First-principles data

At the HSE06 level, the complex formed by a vacant Ga site and a vacant O site in β-Ga2O3 (charge 0, spin 1/2, on the Ga site with 4 O at a mean 1.84 Å and the O site with 3 Ga at a mean 1.91 Å, about Cs symmetry, nucleus: Ga with 6 O at 1.96 to 2.03 Å, part of the defect, 3.67 Å from the atom with the most spin) (remark: the isotropic part lacks core polarization) shows a principal ⁶⁹Ga hyperfine value (smallest in size) of -1.36 MHz, a principal ⁶⁹Ga hyperfine value (middle in size) of -2.50 MHz and a principal ⁶⁹Ga hyperfine value (largest in size) of -2.56 MHz.